Calculated properties

vitreous SrTiO3, reaction Sr-O + H2 → Sr-H + H-O of one molecule with one Sr-O bond, for cleavage of one typical Sr–O bond of length 2.36 Å, Sr center bound to 8 O, departing O bound to 1 Ti and 3 Sr, angles at O of 102°, 110° and 118° to the bond by PBE0-D3(BJ) on r²SCAN+rVV10 geometries (remark: barely checked against measurements; a learned potential made the glass; other bonds change too; probably about 0.2 eV too low, to judge by coupled cluster on molecules; the search is unsure in glasses with a metal; reducing the cations instead may be far more favourable; includes the molecule's move from another atom, where it may react more easily; the attacked bond doesn't fully break) → energy barrier relative to the most stable pre-reaction complex at the bond 1.50 eV
hydroxylated α-cristobalite SiO2(101) (4.9 OH/nm², single silanols), etch step (*O)3SiF + HCl(g) + NH3(g) → (*O)2SiClF + *OH + NH3(g) (HCl breaking the Si-O back bond, with NH3 as the proton's relay), A_cell = 1.63 nm² by HSE06-D3(BJ)//r²SCAN+rVV10 with a CCSD(T) cluster correction (remark: r2SCAN+rVV10 missed its lab check on barriers; a higher saddle may lie on the way; a proton is already shared or passed in the adsorbed state; the saddle covers only a later part of the step) → intrinsic activation barrier (referenced to the adsorbed reactants) 2.23 eV
vitreous LaAlO3, reaction Al-O + H2O → Al-OH + H-O of one molecule with one Al-O bond, one scissile bond (1.71 Å, chosen for a low TS), attacked Al center bound to 4 O, leaving-group O to 1 Al and 2 La at 128° and 130° to the scissile bond by r²SCAN+rVV10 (remark: barely checked against measurements; a learned potential made the glass; other bonds change too; probably about 0.2 eV too low, to judge by coupled cluster on molecules; the search is unsure in glasses with a metal; includes the molecule's move from another atom, where it may react more easily; the attacked bond doesn't fully break) → energy barrier relative to the most stable pre-reaction complex at the bond 0.29 eV
Ge(111) with a single bromine atom chemisorbed on each first-layer germanium atom, etch step (*Ge)2GeBr2 → the surface without it + GeBr2(g) (GeBr2 leaving; once the site has reacted with 1 HBr), A_cell = 1.25 nm² by rev-vdW-DF2//r²SCAN+rVV10 (remark: r2SCAN+rVV10 missed its lab check on barriers; includes the relief of any strain from the step before; includes the strain of a crowded layer) → energy barrier -0.12 eV, ΔE‡_rev (adsorbed products → TS) 0.57 eV, overall activation barrier including desorption (largest uphill energy difference from any state to a later one) 0.49 eV
clean m-WO3(001), ligand transfer O* + CCl4 → O-CCl3* + Cl*, which hands Cl to a top W atom (originally bonded to 5 O), 1.08 nm² slab cell by rev-vdW-DF2//r²SCAN+rVV10 (remark: not checked against measurements; the saddle may be that of another motion) → ΔE‡ relative to the adsorbed state 1.18 eV, transition state energy with respect to the separated reactants 0.77 eV, backward reaction barrier 1.37 eV, overall activation energy, taken as the largest climb from any state to a later one 1.18 eV
chlorine-passivated Si(100)-2×1 surface with one chlorine atom on each dimer atom, etch step (*Si)SiCl3 + H2O(g) → *SiH + SiCl3(OH)(g) (H2O breaking the last Si-Si back bond; once the site has reacted with 2 Cl2), A_cell = 1.18 nm² by HSE06-D3(BJ)//r²SCAN+rVV10 with a ωB97M-V cluster correction (remark: r2SCAN+rVV10 missed its lab check on barriers; includes the strain of a crowded layer; the saddle covers only part of the step; the saddle may be that of another motion) → intrinsic activation barrier (referenced to the adsorbed reactants) 0.65 eV, TS energy relative to isolated reactants 0.55 eV, overall activation barrier including desorption (largest uphill energy difference from any state to a later one) 0.65 eV
a-Si:H (10% H, H12Si108 cell), reaction Si-H + HCl → Si-Cl + H2 of one molecule with one Si-H bond, bond length 1.5 Å (site chosen for a low product energy), attacked Si bonded to 1 H and 3 Si, leaving H bonded to 1 Si by r²SCAN+rVV10 (remark: barely checked against measurements; a learned potential made the glass; probably about 0.2 eV too low, to judge by coupled cluster on molecules) → energy barrier relative to the most stable pre-reaction complex at the bond 0.87 eV
otherwise adsorbate-free β2(2×4) GaAs(001), reaction In(CH3)2* → InCH3* + CH3* (decomposition of an adsorbed fragment; the group's CH3 moves to a surface As atom that is bonded to its site, and its In atom bonds to a surface As atom that is two bonds from its site) at a threefold atom at the trench's edge and the dimer atom that it bears (Ga-CH3 and As-In(CH3)2), in-plane supercell area 2.55 nm² by HSE06-D3(BJ)//r²SCAN+rVV10 (remark: r2SCAN+rVV10 missed its lab check on barriers; other bonds change too; the saddle covers only part of the step; the surface rearranged as it relaxed) → activation barrier 2.33 eV
β-Si3N4(0001) with 6.0 NH2 and 6.0 NH per nm², etch step (*N)2(*NH)Sn(NH2) + HCl(g) → (*N)2(*NH)SnCl + NH3(g) (HCl replacing NH2; Sn in place of the reacting Si atom), 1.50 nm² cell by HSE06-D3(BJ)//r²SCAN+rVV10 with a CCSD(T) cluster correction (remark: r2SCAN+rVV10 missed its lab check on barriers; a higher saddle may lie on the way; the saddle covers only a later part of the step) → activation barrier with respect to the path's initial configuration 0.31 eV, TS energy relative to isolated reactants -0.67 eV
monoclinic HfO2(-111) hydroxylated to 2.3 terminal OH/nm² and 2.3 bridging OH/nm², reaction O-H* + SnI4 → O-SnI3* + HI (first ligand exchange), A_cell = 1.31 nm² by rev-vdW-DF2//r²SCAN+rVV10 (remark: r2SCAN+rVV10 missed its lab check on barriers) → forward barrier relative to an intermediate 0.88 eV, TS energy relative to isolated reactants -0.62 eV, activation energy of the back reaction from an intermediate 0.81 eV, largest energy rise from any state to any later state along the reaction coordinate, including product desorption 1.41 eV
hydroxylated monoclinic ZrO2(-111), with 4.5 bridging OH per nm², reaction O-AlEt2* + H2O → O-AlEt(OH)* + C2H6 (co-reactant's ligand exchange; following O-H* + AlEt3 → O-AlEt2* + C2H6; the grafted Al is bonded to two O of the surface), A_cell = 1.33 nm² by RPBE//r²SCAN+rVV10 (remark: r2SCAN+rVV10 missed its lab check on barriers; a higher saddle may lie on the way; a lower path may exist; the barrier may be largely the molecule's release from another site) → transition-state energy above the adsorbed reactants 1.43 eV, TS energy relative to isolated reactants 0.80 eV
bare (10-10) surface of wurtzite ZnO, reaction Ti(OiPr)4 → Ti(OiPr)3* + OiPr* (dissociative adsorption), in-plane supercell area 1.34 nm² by RPBE//r²SCAN+rVV10 (remark: r2SCAN+rVV10 missed its lab check on barriers; a lower path may exist; crowded by its periodic images) → transition-state energy relative to the adsorbed state 0.59 eV, ETS relative to separated reactants 0.33 eV, backward reaction barrier 0.16 eV
hydroxylated rutile SnO2(110), with 4.7 terminal OH and 4.7 bridging OH per nm², reaction O-In(NMe2)2* + H2O → O-In(NMe2)(OH)* + HNMe2 (co-reactant's ligand exchange; following O-H* + In(NMe2)3 → O-In(NMe2)2* + HNMe2; the grafted In is bonded to one O and one OH of the surface), 1.29 nm² cell by HSE06-D3(BJ)//r²SCAN+rVV10 (remark: r2SCAN+rVV10 missed its lab check on barriers; sensitive to the slab's thickness; the starting fragment isn't quite the equation's) → transition-state energy relative to the adsorbed state 0.49 eV, ETS relative to separated reactants -0.39 eV, ΔE‡_rev (adsorbed products) 0.60 eV, overall barrier height, largest energy difference between any state and a later, higher one, counting desorption 0.80 eV
BSG oxide with a 4:15 B-to-Si atomic ratio (simulation cell Si30B8O72), reaction Si-O + NH3 → Si-NH2 + H-O of one molecule with one Si-O bond, on average for 3 bonds taken as representative by r²SCAN on r²SCAN+rVV10 geometries (remark: barely checked against measurements; the glass is a bond-switching model; probably about 0.2 eV too low, to judge by coupled cluster on molecules; at some sites it includes the molecule's move from another atom, where it may react more easily) → energy barrier relative to the most stable pre-reaction complex at the bond 2.06 eV
hydroxylated α-Al2O3(0001), with 15.3 bridging OH per nm², reaction OH* + N2H4 → NHNH2* + H2O (surface group's replacement), 1.37 nm² cell by RPBE//r²SCAN+rVV10 (remark: not checked against measurements; a higher saddle may lie on the way; the product isn't quite the equation's) → transition-state energy above the adsorbed reactants 2.46 eV, TS energy relative to isolated reactants 2.27 eV, ΔE‡_rev (adsorbed products → TS) 0.40 eV
(010)-oriented YF3 surface, ligand transfer F* + HCl → Cl* + HF, which hands Cl to a top Y atom (originally bonded to 8 F), 1.66 nm² slab cell by r²SCAN+rVV10 (remark: this method missed its lab check on barriers; a lower path may exist) → ΔE‡ relative to the adsorbed state 0.54 eV, transition state energy with respect to the separated reactants 0.02 eV, barrier for the reverse step, starting from the adsorbed products 0.39 eV
vitreous GeSe, reaction Ge-Ge + H2 → Ge-H + H-Ge of one molecule with one Ge-Ge bond, on average for 3 bonds taken as representative by r²SCAN+rVV10 (remark: barely checked against measurements; a learned potential made the glass; probably about 0.2 eV too low, to judge by coupled cluster on molecules; many such bonds gave no path; a higher saddle may lie on the way) → energy barrier relative to the most stable pre-reaction complex at the bond 1.15 eV
amorphous Ta2O5 with 4.7 OH per nm², reaction O-H* + O-Hf(NEtMe)3* → (O)2Hf(NEtMe)2* + HNEtMe (later ligand exchange; following O-H* + Hf(NEtMe)4 → O-Hf(NEtMe)3* + HNEtMe; the grafted Hf is bonded to one O and one OH of the surface), 1.27 nm² cell by HSE06-D3(BJ)//r²SCAN+rVV10 (remark: r2SCAN+rVV10 missed its lab check on barriers; may be largely strain; one patch of a glass that a learned potential made) → energy barrier measured from an intermediate 0.08 eV, ΔE‡_rev (adsorbed products) 1.29 eV, overall barrier height, largest energy difference between any state and a later, higher one, counting desorption 0.92 eV
Si0.5Ge0.5(100) 2×1 with a single F bonded to each dimer atom, etch step (*Ge)(*GeF)(*Si)SiF + F(g) → (*Ge)(*GeF)SiF2 + *Si• (F• breaking the Si-Si back bond), bonded neighbors of one Si in the initial state: F (1.59 Å), Si (2.36 Å), Ge (2.39 Å), Ge (2.47 Å), lateral cell area 1.22 nm² by RPBE//r²SCAN+rVV10 (remark: r2SCAN+rVV10 missed its lab check on barriers; a barrierless path may exist; its electronic state is in doubt; one random arrangement of the alloy; semilocal DFT tends to lower or remove radicals' barriers; the etchant has already bound at the start; the saddle may be that of another motion) → reaction barrier with respect to the path's starting point 0.29 eV, transition state energy with respect to the separated reactants -2.67 eV
NH2/OH/NH-terminated a-Si2N2O (1.7, 3.4 and 3.4 groups/nm², respectively), etch step (*N)(*O)2Si(NH2) + HF(g) + NH3(g) → (*N)(*O)2SiF + NH3(g) + NH3(g) (HF replacing NH2, with NH3 as the proton's relay), central Si with r(Si–O) = 1.63, 1.64 Å and r(Si–N) = 1.71, 1.72 Å before reaction, scissile bond 1.71 Å, A_cell = 1.18 nm² by HSE06-D3(BJ)//r²SCAN+rVV10 (remark: r2SCAN+rVV10 missed its lab check on barriers; a higher saddle may lie on the way; a proton is already shared or passed in the adsorbed state; its edge-sharing tetrahedra may be unusually reactive; one patch of a glass that a learned potential made; one site of one small amorphous model; other bonds change too; the saddle covers only a later part of the step; the saddle may be that of another motion; the surface is metastable, as it has a lower form) → intrinsic activation barrier (referenced to the adsorbed reactants) 0.47 eV
amorphous Y2Si2O7, reaction Si-O + NH3 → Si-NH2 + H-O of one molecule with one Si-O bond, mean over 3 typical bonds by r²SCAN+rVV10 (remark: barely checked against measurements; a learned potential made the glass; probably about 0.2 eV too low, to judge by coupled cluster on molecules; the search is unsure in glasses with a metal; at some sites a higher saddle may lie on the way; at some sites it includes the molecule's move from another atom, where it may react more easily; at some sites the H passes by way of another atom) → energy barrier relative to the most stable pre-reaction complex at the bond 1.06 eV
hydroxylated hexagonal La2O3(0001), with 10.0 OH per nm², reaction O-AlEt2* + H2O → O-AlEt(OH)* + C2H6 (co-reactant's ligand exchange; following O-H* + AlEt3 → O-AlEt2* + C2H6; the grafted Al is bonded to one O and one OH of the surface), 1.20 nm² cell by rev-vdW-DF2//r²SCAN+rVV10 (remark: r2SCAN+rVV10 missed its lab check on barriers; a higher saddle may lie on the way; the barrier may be largely the molecule's release from another site; the saddle covers only a later part of the step) → transition-state energy relative to the adsorbed state 1.15 eV, ETS relative to separated reactants 0.46 eV
4H-SiC(0001), with one H on each top Si atom, etch step (*C)2SiH2 + H(g) → (*C)SiH3 + *C• (H• breaking the Si-C back bond, from the Si side; once the site has reacted with 1 H2), 0.98 nm² cell by HSE06-D3(BJ)//r²SCAN+rVV10 (remark: this method missed its lab check on barriers; a lower path may exist; on the hexagonally stacked one of this polytype's two terraces; semilocal DFT tends to lower or remove radicals' barriers) → intrinsic activation barrier (referenced to the adsorbed reactants) 0.28 eV, TS energy relative to isolated reactants 0.25 eV, ΔE‡_rev 0.40 eV
otherwise unpassivated GaSb(110) surface, reaction CH3* + H* → CH4(g) (recombinative desorption) at two bonded surface atoms (Ga-CH3 and Sb-H), in-plane supercell area 1.58 nm² by HSE06-D3(BJ)//r²SCAN+rVV10 (remark: r2SCAN+rVV10 missed its lab check on barriers) → activation barrier 1.43 eV, ΔE‡_rev (adsorbed products) 1.94 eV